## Pb2 Si1 in Imm2, [100] axis strained uniaxially by -0.75%
LAK results
volume: 36 Å³ per atom

## Al4 Ga1 In1 N6 in P3m1
PBE0@PBE results
calculated band gap: 3.3 eV

## Fe2CoPt in R3m
PBE results
density of states within about 0.2 eV of the Fermi level: 0.901 states/eV per atom
mean Fermi velocity: 3.029 10⁵ m/s
spin polarisation near the Fermi level: -60.60 %
largest spin moment on one atom: 2.814 μB

## w-InN, -4.5% (10$\bar{1}$0) biaxial strain
HSE06 results
calculated smallest direct gap: 0.730 eV
experiment: unstrained InN (wurtzite, P63mc): band gap = 0.67 eV (300 K)